DFT results

We ran r²SCAN on HSE06 geometries on a Fe atom occupying an In lattice site (Fe_In) in bixbyite In2O3 (charge 0, spin 5/2, on the In site with 6 O at a mean 2.19 Å, about C2 symmetry, nucleus: In with 6 O at 2.13 to 2.24 Å, 3.83 Å from the atom with the most spin, mean of 2 alike) and found that its Voronoi spin population of the atom is 0.004 electrons. We ran r²SCAN on HSE06 geometries on the vacancy–Te complex (V_Si–Te_Si) in Si (charge +1, spin 1/2, about Cs symmetry, nucleus: Si with 4 Si at 2.35 to 2.36 Å, 3.83 Å from the atom with the most spin, mean of 2 alike) and found that its Voronoi spin population of the atom is 0.038 electrons.